Simulation summary

With PET-MAD-S 1.6 (machine-learned potential), we obtain for Ba6Mg2In (Fmmm) a bulk modulus B0 of 13 GPa.
Calculations on Nb₃Mo₉S₆AsSe₁₇ (P31m) with HSE06+D3(BJ) yield a DOS near EF (about ±0.4 eV) of 0.262 states/eV per atom.
With GGA-PBEsol, we obtain for CoGe₂ (I4/mcm) a V/N of 13.5 Å³/atom.
With GGA-PBEsol, we obtain for a Co atom occupying a Cr lattice site in CrN (I4/m) (1 in 12) a ΔE_sub of 1.14 eV.
With HSE, we obtain for CsRb₃Br₄F₄ (Amm2) a ρ of 3.774 g cm⁻³, an average nearest-neighbour interatomic distance of 2.559 angstrom, a unit-cell parameter a of 5.886 angstrom, a cell parameter along the b axis of 5.886 angstrom, a c-axis lattice parameter of 19.94 angstrom and an average nearest-neighbor distance around Rb (CN = 5) of 2.912 angstrom.
With HSE, we obtain for the (112̄0) surface plane of AuSn₂Sb (R3m) (6.2 Å film) a vacuum work function of 4.34 eV.
With PET-OMAD-S (machine-learned potential), we obtain for a neutral Br vacancy defect in Cs₂SnBr₄I₂ (I4/mmm) (36-atom cell, from the pure elements) a defect formation energy of 1.25 eV.
Calculations on a thin (001)-oriented layer of Rh₃Ni₄ (about 12 Å thick ({100} on the underlying cubic axes), with Ir for the outermost Rh) with GGA-PBEsol (remark: doubtful) yield a magnetic moment of 0.34 μ_B/atom.
Calculations on the (100) surface plane of Sc₂Pt₅Zn (Pbam) (13.9 Å film) with WC (remark: doubtful: it includes the strain energy of another functional's geometry) yield a surface energy σ of 2.35 J m-2.
Calculations on FrOsF₆ (R3̄) with HSEsol yield a magnetic moment of 0.38 μ_B/atom.
With HSE, we obtain for the (110) surface plane of Hf₅NbRh₄ (P4/mmm) (9.3 Å film) a computed bandgap energy of 0.00 eV.
With r2SCAN+rVV10, we obtain for a Zn atom occupying an Au lattice site in Au₂AgIn₂Sn (P4̄m2) (1 in 8) a ΔE_sub of 0.56 eV.
Calculations on a Ga atom occupying a Ni lattice site in HfNi₂Si₂ (I4/mmm) (1 in 10) with HSE03 yield a DOS near EF (about ±0.4 eV) of 0.308 states/eV per atom.
With MGGAC, we obtain for the (101) surface of MgTiAu4 (P4/mmm) (12.7 Å film) a vacuum work function of 4.57 eV.
With N12-SX, we obtain for Ca2SnSe4 (Cmmm) (remark: doubtful) a computed width of the largest electronic gap close to EF of 1.241 eV.
Calculations on a Se atom occupying a Bi lattice site in CsNaTlBi (R3m) (1 in 8) with GGA-PBEsol yield a ΔE_sub of -1.42 eV.